First-principles data

anatase-type TiO$_2$ with Ti-site co-doping by 1 Zn and 2 Sb per 16 formula units, stress-free C2 structure, lowest-energy arrangement identified
functional: r²SCAN+rVV10
remark: not checked against measurements
mean Sb–X distance (X = bonded atom): 1.964 Å
effective coordination number (ECN) of antimony: 6
mean Ti–X distance (X = bonded atom): 1.947 Å
effective coordination number (ECN) of titanium: 5.9
mean Zn–X distance (X = bonded atom): 2.060 Å
effective coordination number (ECN) of zinc: 5.8

[Cu(C$_8$H$_4$O$_4$)(H$_2$O)$_2$]− in water, T-shaped, singlet, ligand bound by 1 carboxyl O; ligand, in any protonation state: phthalate
functional: ωB97M-V/SMD//B3LYP-D4 with no outer waters
Wiberg index of the copper–carboxyl oxygen bond: 0.23
WBI_min(Cu–OH2): 0.06
largest Wiberg index between copper and any aqua ligand: 0.17

GaSb (space group F-43m) doped with 2.7×10²⁰ cm⁻³ Zn occupying 1.56% of the Ga sublattice, without spin-orbit coupling, r2SCAN+rVV10 cell size and shape kept as before doping, periodically spaced neutral dopants
functional: DFT-r2SCAN
remark: the same calculation in HSE06 missed its lab check
doping-induced increase in optical bandgap: 0.299 eV
optical (conductivity) effective mass of holes: 0.307 m_0
Drude plasma frequency: 1.11 eV

polar orthorhombic (Pca21) Hf$_{0.5}$Zr$_{0.5}$O$_2$ with N on 3.12% of the anion sites and compensating vacancies on 1.56% of the O sites, -2% biaxially strained (001) film, disorder represented by a single Hf$_{16}$Zr$_{16}$O$_{61}$N$_2$ SQS, concerted polarization flip, polar and spacer layers exchanging roles
functional: DFT (LDA)
remark: the same calculation in r2SCAN+rVV10 missed its lab check; real films switch at far lower fields
ideal coercive field from the steepest point of the switching energy profile, forward: 11.0 MV/cm
backward intrinsic coercive field (maximum-slope estimate from the switching path): 8.0 MV/cm

Al(CH3CH(CH2)CH3)2 adsorbed on Al-terminated D023-ZrAl3(110)
functional: optB88-vdW//rev-vdW-DF2
remark: the same calculation in rev-vdW-DF2 missed its lab check; some starts fell apart, so it may be short-lived
formation energy relative to Al(s), CH$_4$(g) and H$_2$(g): 3.89 eV

indium-doped Si$_3$Ge (P-4m2) containing 3.8×10²⁰ cm⁻³ of substitutional In_Ge (3.12% of that sublattice), ordered alloy supercell, periodic charge-neutral doping, pristine r2SCAN lattice constants, SOC not included
functional: LAK on r²SCAN geometries
remark: the same calculation in HSE06 missed its lab check
calculated band gap change of the undoped host at the same hole concentration in a jellium background: 0.007 eV
optical mass of the pristine host at the same hole density with compensating jellium: 0.340 m_0
unscreened plasma energy of the pristine host with as many holes and a uniform compensating background charge: 1.24 eV

amorphous In-Ga-O with In:Ga = 1:5, O atom (bonded to 3 Ga at 1.88 to 1.96 Å), quenched sample no. 8, free of defects
functional: LAK on r²SCAN geometries
remark: such values missed their lab check; a learned potential made the glass
¹⁷O quadrupolar coupling constant C_Q: 4.54 MHz

gas-phase reaction TiCpCl3 → TiCl3 + Cp
functional: a collision-limit estimate on r²SCAN-D4//PBE0-D3(BJ)
remark: not checked against measurements
maximum possible log10 k∞ at 200 °C, k∞ in s⁻¹: -14.7
maximum possible log10 k∞ at 300 °C, k∞ in s⁻¹: -8.7
maximum possible log10 k∞ at 400 °C, k∞ in s⁻¹: -4.6

ordered Hf$_{0.5}$Zr$_{0.5}$O$_2$ (Pc), C-Y pair (C$_\text{O}$–Y$_\text{Zr}$), polar orthorhombic phase, alternating Hf/Zr (001) layers, charge state 0, S = 1/2, O site coordinated by 2 Hf and 1 Zr (average distance 2.11 Å), approximately C1 symmetry
functional: PBEsol on HSE06 geometries
remark: this charge is never the stable one
net spin magnetization summed over all C sites: 0.59 electrons
net spin magnetization summed over all Hf sites: 0.07 electrons
net spin magnetization summed over all O sites: 0.26 electrons
net spin magnetization summed over all Y sites: 0.05 electrons
net spin magnetization summed over all Zr sites: 0.02 electrons

interstitial H in amorphous In-Si-Zn oxide (In:Si:Zn = 3:1:2), charge -1, with H bonded to Zn at 1.66 Å, In at 1.99 Å, and 2.34 Å from the nearest O
functional: DFT-r2SCAN
remark: a learned potential made the glass; this method's wavenumbers just missed their lab check
top harmonic frequency among the H vibrations: 1640 cm⁻¹
Bader charge of H: -0.47 e

β-silicon nitride (P6$_3$/m), Si-Si pair (Si$_\text{N}$–Si$_\text{N}$), charge state -2, at the N site coordinated by 3 Si at 1.73–1.74 Å
functional: DFT-r2SCAN
Bader charge of one Si atom 1.3 Å from the defect center: 0.70 e
average Bader charge of 2 Si atoms 1.5 Å from the defect center: 0.91 e
average Bader charge of 2 Si atoms 2.5 Å from the defect center: 1.74 e
Bader charge of one N atom 2.6 Å from the defect center: -2.33 e
average Bader charge of 2 Si atoms 3.2 Å from the defect center: 1.72 e
average Bader charge of 2 Si atoms 3.4 Å from the defect center: 3.06 e

wurtzite AlN (P63mc), Li on Al's site next to Mg on Al's site, in its lowest form at each charge
functional: DD-r²SCAN
remark: the spin is unsure; not checked against measurements
V$_{rel}$ (q = 0): 9.4 Å³
slope of the defect formation energy versus biaxial strain in the (001) plane (tensile positive) for charge state 0: -248 meV/%
strain sensitivity of the defect formation energy under [100] uniaxial tensile stress, signed minimum over orientations (q = 0): -89 meV/%
strain derivative of the defect formation energy for uniaxial stress along [100] (tensile strain positive), charge state 0, maximum over defect orientations: -88 meV/%

initially clean Al(110) with 6.7 F atoms added per nm², recoil ejection of AlF from the surface, surface-normal impulse toward the vacuum on all of AlF, linked to the slab by 4 Al–F bonds, its Al located 1.64 Å below the uppermost atom, 0.90 nm² cell at 0 K
functional: DFT-r2SCAN
⟨d(Al-F)⟩ to the surface before the kick: 1.82 Å
Al-F bond distance internal to the group, pre-kick: 1.64 Å
summed Bader atomic charges of the moiety before the momentum kick: 1.69 e
atoms-in-molecules (AIM) charge on the kicked Al before the impulse: 2.53 e
mean Bader charge ⟨q_F⟩ of its bonding partners before the recoil: -0.92 e

wurtzite-type AlN with strontium substituted on 25% and zirconium on 25% of the cation sites, unstressed, one Al$_{24}$Sr$_{12}$Zr$_{12}$N$_{48}$ SQS, uniform polarity inversion across the flat-layer hexagonal state
functional: HSE06 on r²SCAN+rVV10 geometries
remark: not checked against measurements
transition-state energy for polarization switching, relative to the initial polar state: 183.0 meV per formula unit

step in which adsorbed CHCHCCH(O)CH$_2$CH$_2$CC and adsorbed O react to give adsorbed CHCHCCH(O)CH$_2$CHCC and adsorbed OH on Rh(100)
functional: optB88-vdW//rev-vdW-DF2
remark: the same calculation in rev-vdW-DF2 missed its lab check
E$_{act}$ vs. separately adsorbed reactants: 1.24 eV

bilayer of H-MoSeTe (Te-Mo-Se from the bottom) on H-MoSeTe (Se-Mo-Te from the bottom) in AbA AcA stacking, anion positions in capital letters, lowest atomic plane first
functional: HSE06-D3(BJ) on r²SCAN+rVV10 geometries
remark: not checked against measurements; sensitive to the layer spacing, which this method didn't relax
energy measured from that of the AbA BaB registry: 176.07 meV per unit cell

zinc(II) oxide, Ag-Sn pair (Ag$_\text{Zn}$–Sn$_\text{Zn}$), charge +2, spin 1/2, about C1 symmetry, nucleus: Zn with 4 O at 1.96 to 1.98 Å, 3.44 Å from the atom with the most spin
functional: PBEsol on HSE06 geometries
remark: the isotropic part lacks core polarization
⁶⁷Zn Fermi contact parameter a: -4.99 MHz
⁶⁷Zn dipolar hyperfine coupling T (A∥ = a$_{iso}$ + 2T): -1.27 MHz

near-interfacial V_O defect with one N atom added, a-HfO$_2$ on a-SiO$_2$, within non-crystalline HfO$_2$, 2.7 Å from interface no. 1
functional: DFT-HSE06
remark: one site in one model; the passivant doesn't stay bonded at the defect
net magnetic moment (spin only) in charge state +5: 0.00 Bohr magnetons
nearest-neighbor distance of the N atom, to O, charge state +5: 1.239 Å
partial charge of the nitrogen atom from intrinsic atomic orbitals, charge state +5: 0.34 e

β-gallium(III) oxide, Be-H pair (Be$_\text{Ga}$–H$_\text{i}$), charge +1, spin 1/2, on the Ga site with 4 O at a mean 1.84 Å, about C1 symmetry, nucleus: Be with 4 O at 1.58 to 1.79 Å, part of the defect, 1.73 Å from the atom with the most spin
functional: DFT-HSE06
local p-channel spin population (PAW-sphere projection): -0.006 electrons

Mo(PhEt)2 adsorbed on Mo(321) precovered with 0.6 PhEt per nm², 1.67 nm² cell, PhEt: ethylbenzene
functional: rev-vdW-DF2
remark: an adsorbate's ring lies on the surface, and has nearly left its metal
q$_{Bader}$(ads): -1.73 e
adsorption-induced work function change: -0.56 eV
upper end of the adsorbate's harmonic vibrational spectrum: 3096 cm⁻¹

gallium(III) arsenide, substitutional Au impurity at the Ga site, total magnetic moment 3 μB for q = +1 and 2 μB for q = 0
functional: HISS
remark: the spin is unsure; such values missed their lab check
vertical emission energy for radiative electron capture at charge state +1: 1.53 eV
vertical absorption energy for exciting a valence band electron to the defect at charge +1: 0.18 eV

MgAl$_2$O$_4$ in the amorphous state, one triplet O2 molecule
functional: r²SCAN on r²SCAN+rVV10 geometries
remark: not checked against measurements; a learned potential made the glass; the search can miss sites where the gas takes an electron or reacts; in some cells the gas is partly an ion, which semilocal DFT favours
solution energy at the most stable site (relative to the free gas, negative if bound, median of 5 cells): 0.95 eV

AlP (F-43m) with Ge on 6.25% of the P sites (1.5×10²¹ cm⁻³), periodic array of neutral dopants, at the undoped r2SCAN lattice
functional: DFT-r2SCAN
remark: not checked against measurements
average relative change in lattice parameter for an unconstrained cell: 0.340 %
lattice strain Δa/a$_0$ normalised by the number of dopant atoms per unit volume: 2.24 Å³
calculated energy gap change attributable purely to doping-induced lattice strain: 0.018 eV

reactant adduct in the vapor-phase ligand-exchange step SiBr$_2$(CH$_3$)$_2$ + Al(CH$_3$)$_3$ → SiBr(CH$_3$)$_3$ + Al(CH$_3$)$_2$Br, spin-zero state
functional: PW6B95-D3(BJ)//ωB97X-D3(BJ)
remark: not checked against measurements
enthalpy at 298 K with respect to the infinitely separated reactants: -33.1 kJ mol⁻¹

diamond-cubic Ge (Fd-3m), Bi on Ge's site next to Bi on Ge's site, in its lowest form at each charge
functional: DFT-HSE06
lowest eigenvalue of the elastic dipole tensor in charge state 0 (positive for lattice expansion): 12.1 eV
intermediate eigenvalue of the elastic dipole tensor in charge state 0 (positive for lattice expansion): 15.1 eV
largest principal value of the elastic dipole tensor in charge state 0 (positive for lattice expansion): 15.1 eV

splitting of surface-bound MoOBr into surface-bound MoBr and one oxygen adatom on the molybdenum/silicon-terminated (110) face of tetragonal MoSi$_2$
functional: optB88-vdW//rev-vdW-DF2
remark: this method puts whole depositions too far uphill
ΔE of reaction with adsorbates at infinite separation: 0.73 eV

amorphous Ir50Ti50, melt-quenched
functional: DFT-PBEsol
remark: a learned potential made the glass
typical distance from Ir to the nearest atom of the same element: 2.68 Å
typical d(Ir–nearest Ti): 2.50 Å
typical distance from Ti to the nearest atom of the same element: 2.85 Å

amorphous In-Zn oxide (In:Zn = 1:5), O atom (bonded to 1 In and 3 Zn at 2.00 to 2.26 Å), defect-free, quenched sample 6
functional: LAK on r²SCAN geometries
remark: such values missed their lab check; a learned potential made the glass
¹⁷O quadrupolar coupling constant C_Q: 3.89 MHz

rhombohedral LaAlO3 (R-3c), Ni on Al's site, in its lowest form at each charge
functional: DFT-HSE06
remark: rough, as the host's stress is far from linear; the supercell may bias an open shell's anisotropy; it may have changed its form; not checked against measurements
formation enthalpy change of the defect in charge state -1 with -2% equibiaxial strain in the (001) plane, Fermi energy at the valence-band edge: 233 meV

the reaction SiH3CH3* → SiH2CH3* + H* on Si-terminated MnP-type RhSi(011) (axes b < a < c) precovered with 12.6 Si per nm², 1.58 nm² cell
functional: rev-vdW-DF2
remark: this method missed its lab check on clean surfaces' barriers; the search may have missed a lower arrangement of the layer; it binds differently on the clean surface
ΔΔE_TS (covered − clean, each vs. gas phase): 0.69 eV

InAlP$_2$:Se (space group P-4m2) with Se substituting 3.12% of P, [Se_P] = 6.8×10²⁰ cm⁻³, ordered alloy supercell, periodic charge-neutral doping, pristine r2SCAN lattice constants, SOC not included
functional: LAK on r²SCAN geometries
remark: not checked against measurements
cell volume times rms matrix element of the dopant potential between conduction states separated by 1.11 Å⁻¹ and lying 0.14 eV from the band edge: 74 eV Å³

amorphous Ti$_{42}$Si$_8$N$_{50}$ with one Ti atom replaced by Ge, avg. over sites
functional: DFT-r2SCAN
remark: not checked against measurements; a learned potential made the glass; other atoms move most in some hops; some hops don't start from their lowest state; sites were chosen for an easy hop of the host's atom
vacancy-mediated migration barrier into an adjacent Ti vacancy: 0.64 eV
ΔQ relative to Ti self-diffusion (ΔE$_m$ − E$_b$, vacancy mechanism, E$_b$ > 0 for attraction): -0.77 eV